First-principles data

| compound | space group | system | expt. | theory | result |
|---|---|---|---|---|---|
| Ga2LaSc | P4/mmm | Li_Ga center, 25% Li | - | LDA | D(E) averaged from about 0.4 eV below to about 0.4 eV above E_F 0.737 states/eV per atom |
| MgPdPtTi | F-43m | neutral Pt_Pd center, 32-atom cell | - | PBEsol | D(E) averaged from about 0.4 eV below to about 0.4 eV above E_F 0.772 states/eV per atom |
| Cu3PdSn4Sr2 | C222 | Ca_Sr center, 1 in 6 | - | PBEsol | D(E) averaged from about 0.4 eV below to about 0.4 eV above E_F 0.442 states/eV per atom |
| karelianite (vanadium sesquioxide) | - | - | ordered moment = 1.2 μB (for V) | HSEsol | D(E) averaged from about 0.4 eV below to about 0.4 eV above E_F 0.007 states/eV per atom; largest local magnetic moment (spin contribution) 1.657 μ_B |
| D022 VPt3 | I4/mmm | Zr substituting for Pt (site 2 of 2), 1 in 27 | - | r2SCAN | D(E) averaged from about 0.4 eV below to about 0.4 eV above E_F 0.776 states/eV per atom; spin polarization near E_F 41.78 %; total magnetic moment per cell 10.8 μ_B; largest local magnetic moment (spin contribution) 1.567 μ_B |
| Y6AlSb2 | P-62m | neutral C interstitial, 27-atom cell | - | r2SCAN | D(E) averaged from about 0.4 eV below to about 0.4 eV above E_F 1.077 states/eV per atom |
| Ti8GaC4 | I4/m | neutral C interstitial, 26-atom cell | - | LDA | D(E) averaged from about 0.4 eV below to about 0.4 eV above E_F 0.565 states/eV per atom |
| PtSe8Sn2Ta | P3m1 | Ga_Sn center (site 2 of 2), 12.5% Ga | - | rVV10 | D(E) averaged from about 0.4 eV below to about 0.4 eV above E_F 0.362 states/eV per atom |